compound, space group, case, functional, VBM depth below vacuum [eV]
monoclinic Cd2 Mg2 S3 Se1(010) surface, "Cm, no. 8", 10.3 Å film, r²SCAN, 6.30
monoclinic Al1 N7 Sc6(100) surface, "C2/m, no. 12", 9.8 Å film, HSE, 4.06
In3As2Sb, Cmc21, "(110) surface, 8.6 Å film", r²SCAN, 5.17
monoclinic Au1 K1 S3(001) surface, "C2/c, no. 15", 13.8 Å film, HSE, 5.42